First-principles data

Formula & Case & Theory & Remark & Largest Hirshfeld atomic magnetic moment, on S, in charge state +4 [μ_B] \\
\hline
an O vacancy with added SH near the interface of amorphous Al2O3 on amorphous InGaZnO4 & 0.2 Å into the amorphous InGaZnO4 from interface 1 & DFT-HSE06 & one site in one model; the passivant doesn't stay bonded at the defect; its depth differs with its charge & 0.58 \\